{"formula": "Ru(0001), with a full layer of H in fcc hollows", "case": "surface Ru atom (bonded to 3 H and 9 Ru, and to N of the adsorbate; 0.1 Å above the adsorbate-free surface's top heavy atom) beside intact adsorbed 1,2,4-triazole, coverage 0.99 per nm²", "xc": "r2SCAN ΔSCF on r2SCAN+rVV10 geometries", "remark": "its lab check passed, but had no case like this", "E_B(Ru 3d5/2) (E_F = 0, calibrated to one experimental line) [eV]": 279.96, "XPS chemical shift of Ru 3d5/2 from the substrate component [eV]": -0.03, "ΔBE_initial(Ru 3d5/2) vs. substrate peak [eV]": 0.06, "final-state term of ΔE_B(Ru 3d5/2) relative to the substrate peak [eV]": -0.09}
{"formula": "c-silicon", "case": "Ge_{Si}–Cr_{i}, charge +1, spin 5/2, about C2v symmetry, nucleus: Cr with 9 Si at 2.47 to 2.76 Å and 1 Ge at 2.78 Å, part of the defect and with the most spin", "xc": "DD-PBE0 on HSE06 geometries", "remark": "transition-metal guests' couplings missed their lab check; the orbital term is left out, and may be large", "⁵³Cr isotropic HFCC a_iso [MHz]": 15.4, "⁵³Cr dipolar hyperfine coupling A_dip (A∥ = A_iso + 2A_dip) [MHz]": -0.07}
{"formula": "amorphous InGaZnO4 with an OH coverage of 6.9 nm⁻²", "case": "etch step *In + *OH + HF(g) → *In-F + H2O(g) (HF turning OH into H2O, with its F going to In), surface area of 1.16 nm² per cell", "xc": "rev-vdW-DF2//r2SCAN+rVV10", "remark": "not checked against measurements; a higher saddle may lie on the way; one patch of a glass that a learned potential made; the saddle covers only a later part of the step; the surface is metastable, as it has a lower form", "activation energy referenced to the starting configuration of the path [eV]": 0.05, "transition state energy with respect to the separated reactants [eV]": -1.01, "max_(i<j) (E_j − E_i) along the reaction path, including desorption [eV]": 0.61}
{"formula": "gas-phase dissociation PMe2(NCO) → PMe2 + NCO", "xc": "ωB97M-V//ωB97X-D3(BJ)", "remark": "not checked against measurements", "bond strength (BDE, 0 K) [eV]": 3.91}
{"formula": "amorphous SiO2 with 4.1 OH/nm²", "case": "reaction [C4H9O3P]H* + Hf(NMe2)4 → [C4H9O3P]Hf(NMe2)3* + HNMe2 (Hf(NMe2)4 = tetrakis(dimethylamido)hafnium) at a full inhibitor layer of butylphosphonic acid (bound by BuPO3H2 + OH* → PC4H10O3* + H2O; 3.4 per nm²), 1.45 nm² supercell, gas pressure 10 Pa", "xc": "transition-state theory on HSE06-D3(BJ)//r2SCAN+rVV10", "remark": "not checked against measurements; a chelated product may be lower; from a constrained structure, not a true saddle; one patch of a glass that a learned potential made; the slab has a lower form; the top may be a constrained point on the way into the layer; with estimated vibrations", "log k_b (base 10, backward reaction, s⁻¹) at 250 °C": -5.3}
{"formula": "amorphous 4:2:3 indium-gallium-zinc oxide", "case": "Ga atom (bonded to 5 O; 3.66 Å from the defect) at an O vacancy (charge +2; the missing O was bonded to 3 In; nearest metals In at 2.3 Å, In at 2.4 Å, In at 2.7 Å, Ga at 3.0 Å and Zn at 3.1 Å)", "xc": "r2SCAN meta-GGA", "remark": "not checked against measurements; a learned potential made the glass; includes a lasting rearrangement of the glass; without the cell's charged background, about 0.2 eV higher per unit of positive charge; with the core hole its sign may differ", "initial-state ΔBE(Ga 1s) vs. the Ga mean in the defect-free film [eV]": 0.13, "Ga 1s binding energy shift in the initial-state approximation, relative to the same atom without the defect [eV]": 0.12}
{"formula": "scandium trialuminide", "sg": "#221", "case": "Ge_Al at the (111) SISF, rigid-body shift (1/3)[-1-12]", "xc": "PBEsol on r2SCAN geometries", "remark": "not checked against measurements", "E_seg at the site nearest the fault plane, negative for binding [eV]": -0.047}
{"formula": "adsorbate-free Mo (110) facet", "case": "C atom (bonded to 2 H and 2 C) of intact adsorbed EtCOOH, surface coverage 0.89 nm⁻²", "xc": "PBEsol ΔSCF on r2SCAN+rVV10 geometries", "remark": "not checked against measurements", "core-level C 1s binding-energy shift (relative to C bonded to 2 H and 2 C in gaseous EtCOOH, after adding the adsorbate-free surface's work function) [eV]": -1.47}
{"formula": "gas-phase dissociation WCp(CO)(NO) → W(CO)(NO) + Cp", "xc": "PBE0-D3(BJ)//ωB97X-D3(BJ)", "remark": "not checked against measurements; the double hybrid and the other functionals disagree; a ground state's spin is unsure", "bond strength (BDE, 0 K) [eV]": 4.99}
{"formula": "interstitial O2 in amorphous InGaZnO_x (In:Ga:Zn = 3:1:1)", "case": "cavity-adjacent position occupied in the 0 charge state by spin-triplet O2, both O atoms uncoordinated by metal, ε_F at the CBM, chemical potential taken from O2 gas", "xc": "r2SCAN meta-GGA", "remark": "a learned potential made the glass; not checked against measurements, and a related check on crystals missed; without dispersion; one site in one model", "E^f (q = 0) [eV]": 0.44, "E^f (q = -2) [eV]": 0.61}
{"formula": "intermetallic LaRhZn", "sg": "#62", "case": "DFT-r2SCAN optimised structure, b_0 < a_0 < c_0", "xc": "r2SCAN + Boltzmann transport with a constant mean free path", "remark": "this method missed its lab check; a component's sign depends on the scattering that is assumed; so anisotropic that a polycrystal's value can lie far from the mean", "ordinary R_H (B ∥ a, B → 0, 295 K) [×10⁻¹⁰ m³/C]": -9.04, "ordinary R_H at 295 K (H ∥ b, low-field limit, negative if electron-like) [×10⁻¹⁰ m³/C]": -1.47, "normal Hall coefficient at 295 K in a weak magnetic field parallel to c (negative for n-type conduction) [×10⁻¹⁰ m³/C]": -0.802, "direction-averaged ordinary low-field Hall coefficient R_H at 295 K (negative for electrons) [×10⁻¹⁰ m³/C]": -3.77}
{"formula": "the gas-phase dissociation MoO2Cl(OiPr) → MoO2Cl + OiPr", "xc": "ωB97M-V//ωB97X-D3(BJ)", "remark": "not checked against measurements", "bond strength (BDE, 0 K) [eV]": 4.20}
{"formula": "β-Si3N4", "sg": "P63/m", "case": "As on N's site, charge -1, spin 1/2, on the N site with 3 Si at a mean 1.74 Å, about C1 symmetry, nucleus: Si with 4 N at 1.73 to 1.76 Å, 3.17 Å from the atom with the most spin", "xc": "r2SCAN on HSE06 geometries", "remark": "this charge is never the stable one", "Voronoi spin population of the atom [electrons]": 0.022}
{"formula": "acid ionization [CoF3(H2O)3](aq) ⇌ H⁺(aq) + [CoF3(OH)(H2O)2]⁻(aq)", "xc": "DLPNO-CCSD(T)/CBS//B3LYP-D4 plus ωB97M-V/SMD solvation with no outer waters and a literature proton hydration energy", "remark": "the same calculation in ωB97M-V/SMD missed its lab check; the method's mean absolute error on like measurements is 4.4 log units; a species may have a lower form", "ionisation constant pKa at 25 °C": 7.3}
{"formula": "Ti-doped polar orthorhombic Hf0.5Zr0.5O2 (Pca2₁) with Ti on 18.8% of cation sites", "case": "stress-free, one SQS (Hf13Zr13Ti6O64), homogeneous switching, polar layers become spacers and spacers become polar", "xc": "r2SCAN+rVV10", "remark": "this method missed its lab check; real films switch at far lower fields", "intrinsic E_c from the steepest slope of the path (forward) [MV/cm]": 7.2, "theoretical intrinsic coercivity from the steepest slope of the polarization-reversal path, backward [MV/cm]": 10.3}
{"formula": "amorphous In2O3", "case": "H atom (of a hydroxyl; nearest O at 0.988 and 1.68 Å; its O has In at 2.12 Å (which has 6 O), In at 2.31 Å (6 O)) at interstitial H (charge -1; as a hydroxyl; nearest metals In at 2.6 Å, In at 2.6 Å, In at 2.8 Å, In at 2.9 Å and In at 3.0 Å)", "xc": "r2SCAN meta-GGA", "remark": "such values missed their lab check, which had only other elements; a learned potential made the glass; it may ionize in a larger cell; metals trap two of the electrons, and in HSE06 such forms are almost never as stable as charge +1; includes a lasting rearrangement of the glass", "²H quadrupole coupling constant C_Q [MHz]": 0.222, "asymmetry parameter η of the electric field gradient tensor": 0.02}